low-density amorphous InGaZnO₄ (5.53 g/cm³), O atom (bonded to 1 In, 1 Ga and 2 Zn; 3.21 Å from the defect) at an O vacancy holding two H (charge 0; as two H on metals; the missing O was bonded to 4 In; nearest metals In at 2.1 Å, In at 2.3 Å, In at 2.3 Å, In at 2.5 Å and Zn at 3.5 Å)
functional: r2SCAN
remark: such values missed their lab check; a learned potential made the glass; the structure isn't a minimum in HSE06
C_Q(¹⁷O): -3.38 MHz
EFG asymmetry parameter η: 0.54

amorphous SiO₂ with a surface OH concentration of 4.1 × 10¹⁴ cm⁻², etch step (*O)Si(OH)3 + H2O(g) → *OH + Si(OH)4(g) (H2O breaking the last Si-O back bond, with a neighbouring group of the surface as the proton's relay; once the site has reacted with 2 H2O), scission of the 1.63 Å bond at the Si with starting Si-O bonds of 1.61, 1.61, 1.63 and 1.65 Å, in-plane cell area 1.45 nm²
functional: transition-state theory on rev-vdW-DF2//r2SCAN+rVV10
remark: r2SCAN+rVV10 missed its lab check on barriers; one patch of a glass that a learned potential made; one site of one small amorphous model; the products lie above the transition state; the surface is metastable, as it has a lower form
log10 of the elementary-step rate per free surface site in s⁻¹ from the gas at p = 1 Torr and T = 25 °C: -10.1
log10 of the elementary-step rate per free surface site in s⁻¹ from the gas at p = 1 Torr and T = 250 °C: -5.6
log10 of the elementary-step rate per free surface site in s⁻¹ from the gas at p = 1 Torr and T = 600 °C: -3.2
log10 k (k in s⁻¹, reaction from the adsorbed state, 25 °C): -9.9
log10 k (k in s⁻¹, reaction from the adsorbed state, 250 °C): -1.1
log10 k (k in s⁻¹, reaction from the adsorbed state, 600 °C): 3.5

hafnia [Pca2₁], substitutional Pd impurity at the Hf site
functional: r2SCAN
remark: this charge state isn't settled
palladium Bader net charge at a total defect charge of -2: 1.08 e

gaseous SiH2FI, name: fluoroiodosilane
functional: r2SCAN-D4//ωB97X-D3(BJ)
remark: not checked against measurements
adiabatic electron affinity (AEA): 0.62 eV
anion vertical electron detachment energy (VEDE): 2.43 eV

gas-phase reaction Si(CH3)3(OCH3) + SiH3OH → Si(CH3)3(OSiH3) + CH3OH, second reactant: a molecular model of a lone silanol, in its smallest model; surface modeled: silica
functional: transition-state theory with Eckart tunneling on r2SCAN-D4//ωB97X-D3(BJ)
remark: not checked against measurements
log10 of the high-pressure-limit rate constant (cm³ molecule⁻¹ s⁻¹) at 100 °C: -29.4
log10 of the high-pressure-limit rate constant (cm³ molecule⁻¹ s⁻¹) at 200 °C: -26.5
log10 of the high-pressure-limit rate constant (cm³ molecule⁻¹ s⁻¹) at 300 °C: -24.6
log10 of the high-pressure-limit rate constant (cm³ molecule⁻¹ s⁻¹) at 400 °C: -23.2

BI₃ on the (111) surface of copper
functional: detailed balance with unit sticking on optB88-vdW//rev-vdW-DF2
remark: the same calculation in rev-vdW-DF2 missed its lab check on binding energies; some starts fell apart, so it may be short-lived
log10 of the rate constant for desorption in s⁻¹ at 200 °C: -2.6
log10 of the rate constant for desorption in s⁻¹ at 300 °C: 0.6
log10 of the rate constant for desorption in s⁻¹ at 400 °C: 2.8

clean (0001) surface of ruthenium, surface Ru atom (bonded to 9 Ru, and to F of the adsorbate; level with the adsorbate-free surface's top heavy atom) beside intact adsorbed CF2, adsorbate coverage of 0.99 per nm²
functional: PBEsol ΔSCF on r2SCAN+rVV10 geometries
remark: its lab check passed, but had no case like this
ruthenium 3d5/2 electron binding energy below the Fermi level after calibration against a single experimental peak: 279.71 eV
binding energy offset of the ruthenium 3d5/2 photoemission peak from the substrate's own peak: -0.28 eV

diamond cubic Si [Fd-3m], Ni on Si's site, charge -1, spin 1/2, about Cs symmetry, nucleus: Si with 1 Ni at 2.24 Å and 3 Si at 2.30 to 2.38 Å, 2.24 Å from the atom with the most spin
functional: HSE06
remark: not the lowest state that a search found; the ground state is unsure; the isotropic part lacks core polarization
eigenvalue of A(²⁹Si) closest to zero: 12.5 MHz
middle principal silicon-29 HFC value by magnitude: 13.8 MHz
²⁹Si HF tensor principal value Aii (largest in magnitude): 16.6 MHz

(0001)-oriented β-Si₃N₄ with surface concentrations of 6.0 × 10¹⁴ NH₂/cm² and 6.0 × 10¹⁴ NH/cm², surface N atom (bonded to H and Si, and to Si of the adsorbate; accepting an H bond from N, donating an H bond to N; level with the adsorbate-free surface's top heavy atom) beside the adsorbed product of the step N-H* + SiPh(OMe)3 → N-SiPh(OMe)2* + MeOH, adsorbate coverage of 0.67 per nm²
functional: r2SCAN on r2SCAN+rVV10 geometries
remark: the product may have lower forms
initial-state Bader charge of N (no core hole): -2.01 e
Bader charge on N in the core-hole state, including the charge of the hole: -1.59 e